DFT results

| compound | space group | system | method | defect formation energy [eV] |
|---|---|---|---|---|
| ferroelectric LiTaO$_{3}$ | No. 161 | neutral O vacancy ($\mathrm{V_{O}}$), 40-atom host supercell, chemical potentials taken from the elemental phases | DFT (PBEsol) | 6.6 |